DFT results

| crystal | symmetry | theory | shear modulus (Hill average) [GPa] | Young's modulus (Hill average) [GPa] | highest zone-centre vibration of the computed cell [cm⁻¹] | energy of mixing from Sr3Zn2P4 and Ca3Zn2P4 in the C2/m structure [meV/atom] | Poisson's ratio (Hill average) | longitudinal speed of sound in a polycrystal [km/s] |
|---|---|---|---|---|---|---|---|---|
| Zn2Ca2SrP4 | C2/m | MACE-MPA-0 (machine-learned potential) | 35.38 | 88.59 | 396.1 | 21.38 | 0.252 | 5.445 |